formula  symmetry  system  theory  remark  result
ErAsTe  Pnma  at 300 K  r2SCAN meta-GGA  -  third- to second-order force ratio F$_{3}$/F$_{2}$ in percent at classical thermal displacements 16; percentage contribution of four-phonon processes to the scattering of heat-carrying phonons 5; percent of lattice heat conduction due to interband phonon tunneling 2
PbPdCa  P$\bar{6}$2m  -  r2SCAN meta-GGA  -  ħΩ_p 3.7 eV; rms electron speed at E$_{F}$ 0.51 ×10⁶ m/s; electronic density of states N(E$_{F}$) for both spin directions 0.48 per eV per atom; Eliashberg coupling constant λ 0.47; electron-phonon coupling parameter for transport 0.53; λ$_{tr}$-weighted median phonon energy 8.2 meV
ZnC4N2H4I2  P21/m  -  r2SCAN and r2SCAN+rVV10  -  electronic part of the relative permittivity (ε$_{el}$) 3.39; ionic dielectric constant ε$_{ion}$ 1.11; optical refractive index 1.84; optical birefringence 0.233; sub-bandgap reflectance 0.088; electronic polarizability volume 22.6 Å³ per formula unit
YBiSe3  P21/m  at 600 K  r2SCAN+rVV10  -  median mean free path Λ of thermal energy carriers 16 nm; median group velocity of heat-carrying phonons 1.5 km/s; κ-weighted median phonon relaxation time 10 ps
BaSi$_{2}$B$_{2}$O$_{8}$  Pnma  -  r2SCAN meta-GGA  -  theoretical electronic band gap 6.4 eV
wurtz-kesterite SnCdAg$_{2}$S$_{4}$  -  holes  r2SCAN + spin-orbit coupling  The undoped crystal's own electrons and holes change the coefficient by 10 μV/K or more up to 10¹⁸ per cm³ at 900 K, and the second set's often at heavier doping and lower temperature too. Those values hang on the gap, and on giving electrons and holes the same relaxation time. r2SCAN usually makes a gap too narrow. HSE06 gives these bands a gap of 1.59 eV  thermoelectric power at 900 K and a carrier density of 1e+18 cm⁻³ 418 μV K⁻¹; thermoelectric power at 900 K and a carrier density of 1e+19 cm⁻³ 542 μV K⁻¹; thermoelectric power at 900 K and a carrier density of 1e+20 cm⁻³ 349 μV K⁻¹; thermoelectric power at 900 K and a carrier density of 1e+21 cm⁻³ 164 μV K⁻¹
Ca$_{3}$GeO$_{4}$Cl$_{2}$  Pnma  -  r2SCAN meta-GGA  -  calcium phonon band centre 200 cm⁻¹; germanium phonon band centre 297 cm⁻¹; oxygen phonon band centre 431 cm⁻¹; chlorine phonon band centre 147 cm⁻¹
TiLaAsO$_{2}$  Cmcm  -  r2SCAN + spin-orbit coupling  The undoped crystal's own electrons and holes change the coefficient by 10 μV/K or more up to 10¹⁹ per cm³ at 300 K, up to 10²⁰ at 600 K and up to 10²⁰ at 900 K, and the second set's often at heavier doping and lower temperature too. Those values, of which some even have their sign reversed, hang on the overlap, and on giving electrons and holes the same relaxation time. r2SCAN can close a real gap. HSE06 gives these bands a gap of 0.04 eV  S (undoped, τ ∝ 1/DOS, 300 K) 30 μV K⁻¹; S (undoped, τ ∝ 1/DOS, 600 K) 44 μV K⁻¹; S (undoped, τ ∝ 1/DOS, 900 K) 47 μV K⁻¹
Fe3Co4Al  P4/mmm  -  GGA-PBEsol  -  intrinsic resistivity at 300 K 4 μΩ·cm
Ca$_{4}$SbAsO  I4mm  -  r2SCAN meta-GGA  -  refractive index for light polarized perpendicular to the c axis 2.713; n (E ∥ c) 2.639
beta-molybdenum digermanide  I4/mmm  holes  HSE06 + spin-orbit coupling  -  thermoelectric power at 600 K and a carrier density of 1e+18 cm⁻³ -4 μV K⁻¹; thermoelectric power at 600 K and a carrier density of 1e+19 cm⁻³ -4 μV K⁻¹; thermoelectric power at 600 K and a carrier density of 1e+20 cm⁻³ -1 μV K⁻¹; thermoelectric power at 600 K and a carrier density of 1e+21 cm⁻³ 17 μV K⁻¹
Ag$_{2}$SrGeSe$_{2}$S$_{2}$  C2  -  HSE06 hybrid DFT  -  electronic part of the relative permittivity (ε$_{el}$) 6.16; optical refractive index 2.48; optical birefringence 0.253; sub-bandgap reflectance 0.181; electronic polarizability volume 29.2 Å³ per formula unit